Formula, Symmetry, Method, Remark, net magnetic moment μ [μB/atom]
ordered Sn0.5Si1.5Te3, R-3m, DFT-PBE, -, 0.00
BiRhO4, I41md, DFT-r2SCAN, -, 0.00
CrMoCCl2, P2/m, r2SCAN+rVV10, -, 0.00
Mn3Ir3Ge2B, P-6, DFT-r2SCAN, -, 0.00
Bi2Cl9, R-3, DFT-r2SCAN, -, 0.00
EuH2P2O5, Amm2, r2SCAN+rVV10, the magnetic order is undecided, 0.70
Na3P (sodium phosphide), Fm-3m, r2SCAN+rVV10, -, 0.00
K3NiGe5 (potassium nickel germanide), R32, DFT-r2SCAN, -, 0.00
La4Hf3O12 (lanthanum hafnium oxide), R-3, DFT-PBE, -, 0.00
LiSc4Si3, P-31m, DFT-PBE, -, 0.00
RhNb3Se6, P6322, DFT-r2SCAN, -, 0.00
tetragonal BaO2, -, DFT-r2SCAN, -, 0.00
NaRaSF, R-3m, DFT-r2SCAN, -, 0.00
Ra4SrO5, R-3m, DFT-HSE06, -, 0.00
Li2BaSrH6 (lithium barium strontium hydride), P4/mmm, DFT-r2SCAN, -, 0.00
BaVF7 (barium vanadium fluoride), P312, r2SCAN+U, -, 0.00
MnFeIr2 intermetallic, P4/mmm, DFT-r2SCAN, -, 0.00
Li2MnV3O8 (lithium manganese vanadium oxide), R3, r2SCAN+U, -, 0.00
CsCo2F7, P4/mmm, r2SCAN+U, -, 0.00
CuF2 (copper fluoride), Pbca, r2SCAN+D4, -, 0.00
Lu2AuIn, Fm-3m, DFT-r2SCAN, -, 0.00
Th3HfO8, I-42m, DFT-r2SCAN, -, 0.00
Cu2ZnTiSe4, I-42m, DFT-r2SCAN, -, 0.00
Co2Ga2Ge (cobalt gallium germanide), P-3m1, DFT-r2SCAN, -, 0.00
VNi2Be3, P6/mmm, DFT-r2SCAN, -, 0.00
SrBCF, Cmce, DFT-r2SCAN, -, 0.00
Ag3Mg8Al3S14 (silver magnesium aluminum sulfide), C2/m, HSEsol, -, 0.00
Cs2NaTlF6 (cesium sodium thallium fluoride), Fm-3m, r2SCAN+rVV10, -, 0.00
Ag2UCl6 (silver uranium chloride), P-3, r2SCAN+rVV10, the magnetic order is undecided, 0.22
La4ReI5 (lanthanum rhenium iodide), C2/m, DFT-r2SCAN, -, 0.00
Cu3NbTe3S, R3m, r2SCAN+rVV10, -, 0.00
Cs10Cu9Br6Cl14, Imm2, DFT-r2SCAN, the magnetic order is undecided, 0.03